{"compound": "(0 1 0)-oriented Hf5N2Zr2 surface", "space_group": "C2/m", "method": "r2SCAN meta-GGA", "work function [eV]": 3.40}